| Compound | Case | Theory | Remark | Result |
|---|---|---|---|---|
| surface step BH₃* + F* → BH₂* + HF* on an Mo(321) slab carrying 10.8 preadsorbed F atoms per nm² | cell cross-section 1.11 nm^2 | rev-vdW-DF2 | - | B-H distance in the transition state (breaking bond) 1.59 Å; H-F distance in the transition state (forming bond) 1.22 Å; magnitude of the transition state's imaginary frequency (rigid slab) 1121 cm-1; net Bader charge on the adsorbate in the transition state -1.08 e; zero-point correction to the forward barrier -0.17 eV |
| loss of one H from BHOC(CF₃)(CHC(CF₃)(O))* to form BOC(CF₃)(CHC(CF₃)(O))* and H* on iridium (100) | - | rev-vdW-DF2 | the saddle is mainly another motion than the bond's breaking | B-H distance in the transition state (breaking bond) 1.24 Å; magnitude of the transition state's imaginary frequency (rigid slab) 410 cm-1; net Bader charge on the adsorbate in the transition state -0.61 e; zero-point correction to the forward barrier -0.06 eV |
| the reaction BH3* + Cl* → BH2* + HCl* on Ru(0001) precovered with 5.9 Cl per nm² | 1.02 nm² cell | rev-vdW-DF2 | - | B-H distance in the transition state (breaking bond) 1.63 Å; H-Cl distance in the transition state (forming bond) 2.00 Å; magnitude of the transition state's imaginary frequency (rigid slab) 353 cm-1; net Bader charge on the adsorbate in the transition state -0.28 e; zero-point correction to the forward barrier -0.11 eV |
| surface reaction BH₃* → BH₂* + H* over Rh(111) in the presence of 1.9 adsorbed acac groups per nm² | 1.57 nm² cell, acac: acetylacetonate | rev-vdW-DF2 | - | B-H distance in the transition state (breaking bond) 2.01 Å; magnitude of the transition state's imaginary frequency (rigid slab) 220 cm-1; net Bader charge on the adsorbate in the transition state 0.11 e; zero-point correction to the forward barrier -0.06 eV |